Simulation summary

We ran r2SCAN meta-GGA on Sc2PtSb (space group Amm2) and found that its shear modulus is 48.0 GPa, its Young's modulus is 124 GPa, its Poisson ratio is 0.30, its density is 7.95 g/cm³, its hydrostatic bulk modulus is 100 GPa and its universal anisotropy index is 0.54.

We ran r2SCAN+rVV10 on Ba6IrO2 (space group C2/c) and found that its shear modulus is 6.0 GPa, its Young's modulus is 15.1 GPa, its Poisson ratio is 0.26, its density is 4.54 g/cm³, its hydrostatic bulk modulus is 9.6 GPa and its universal anisotropy index is 0.86.